Calculated properties

ωB97M-V/SMD//B3LYP-D4 gives the intermediate in the aqueous oxidation of the Ge-Si bond of GeH(SiH3)2-SiH3 (a cluster model of SiGe) by H2O2 with HF (3 further explicit waters, etchant at 1 mol/L, its parts already together, multistep oxidation; at this point: with the bond whole) a Wiberg bond order (WBO) of the germanium–silicon bond to the leaving group of 0.95, an IAO-derived charge of the germanium center of -0.13 e and an IAO charge on the leaving Si of 0.54 e.
ωB97M-V/SMD//B3LYP-D4 predicts that the first intermediate in the aqueous oxidation of the Ge-Si bond of GeH2F-SiH3 (a cluster model of SiGe) by HO2⁻ (3 further explicit waters, etchant at 1 mol/L, multistep oxidation; at this point: adduct) has a Wiberg bond order (WBO) of the germanium–silicon bond to the leaving group of 0.97, an IAO-derived charge of the germanium center of 0.69 e, an IAO charge on the leaving Si of 0.42 e and a Wiberg bond order of the new Ge–O bond of 0.24.
ωB97M-V/SMD//B3LYP-D4 predicts that the first transition state in the aqueous oxidation of the Ge-Si bond of Ge(SiH3)3-SiH3 (a cluster model of SiGe) by ClO⁻ (3 further explicit waters, etchant at 1 mol/L, multistep oxidation; at this point: Si-O forms) has a Wiberg bond order (WBO) of the germanium–silicon bond to the leaving group of 0.92, an IAO-derived charge of the germanium center of -0.31 e and an IAO charge on the leaving Si of 0.54 e.
ωB97M-V/SMD//B3LYP-D4 predicts that the second TS in the Ge-Si bond-breaking reaction of the SiGe model cluster Ge(SiH₃)(OH)₂-SiH₃ with OH⁻(aq) (1 further explicit water, etchant at 1 mol/L, associative path; at this point: Ge-Si breaks) has a Wiberg bond order (WBO) of the germanium–silicon bond to the leaving group of 0.16, an IAO-derived charge of the germanium center of 1.28 e and an IAO charge on the leaving Si of -0.26 e.
ωB97M-V/SMD//B3LYP-D4 gives the first intermediate in the aqueous oxidation of the Ge-Si bond of GeH3-SiH3 (a cluster model of SiGe) by H2O2 with F⁻ (3 further explicit waters, etchant at 1 mol/L, its parts already together, multistep oxidation; at this point: with the bond whole) a Wiberg bond order (WBO) of the germanium–silicon bond to the leaving group of 0.82, an IAO-derived charge of the germanium center of 0.04 e and an IAO charge on the leaving Si of 0.67 e.